DFT results

Experimentally, LaAlO3 (phase not stated) has a static permittivity of 25.1. r2SCAN meta-GGA predicts that cubic lanthanum aluminate in Pm-3m, No. 221 has an εs of 32.
r2SCAN+rVV10 and HSE06 gives C2H3MnN9O in P21/c, No. 14 an εs of 5.
r2SCAN and HSE06 predicts that Cs2NiFe(CN)6 (cesium nickel ferrocyanide) in Fm-3m, No. 225 has an εs of 7.
r2SCAN meta-GGA predicts that Sr2LaTaN4 in Pmn21 has an εs of 13.
r2SCAN+U and HSE06 predicts that RhTiF6 in P-1, No. 2 has an εs of 7.
r2SCAN and r2SCAN+rVV10 gives InSiSe3 in C2/m, No. 12 an εs of 14.
r2SCAN and HSE06 predicts that NaCu3F7 in C2/c has an εs of 6.
r2SCAN meta-GGA gives AlOF (aluminum oxyfluoride) in Pnma, No. 62 an εs of 6.
r2SCAN and r2SCAN+rVV10 gives Ba2GaSbS5 in Pnma, No. 62 an εs of 12.
Measurements on KIO4 (I41/a) find a static permittivity of 5.09 (scheelite structure, polycrystal, 298 K). r2SCAN meta-GGA gives scheelite-type potassium periodate an εs of 6.
r2SCAN meta-GGA gives Mg3(BO3)(OH)3 in P63/m an εs of 8.
PBEsol+U gives Ru2O3F3 in R-3, No. 148 an εs of 19.
r2SCAN meta-GGA predicts that IrN2 (iridium pernitride) in P21/c, No. 14 has an εs of 17.
r2SCAN and r2SCAN+rVV10 gives Tl4GeS4 in Cc an εs of 28.
r2SCAN meta-GGA predicts that Ca3TeO6 in R-3 has an εs of 9.
r2SCAN+U and PBEsol+U gives SnV4S8 in F-43m, No. 216 an εs of 13.